First-principles data

crystal, method, remark, log₁₀ of the forward rate constant kf (s⁻¹) at 200 °C, log₁₀ of the forward rate constant kf (s⁻¹) at 300 °C, log₁₀ of the forward rate constant kf (s⁻¹) at 400 °C, "log10 of the reverse rate coefficient in s⁻¹ per surface site at 300 °C, for unit coverages of the reacting species"
decomposition of surface-bound CH2CCCCH to surface-bound CHCCCCH and hydrogen adatom on Mo(110), harmonic transition-state theory on rev-vdW-DF2, this method missed its lab check on barriers, 8.6, 9.3, 9.8, 4.4
the reaction NHN* → N2* + H* on Ru(0001), harmonic transition-state theory on r2SCAN+rVV10//rev-vdW-DF2, the same calculation in rev-vdW-DF2 missed its lab check on barriers, 4.9, 6.5, 7.6, -2.6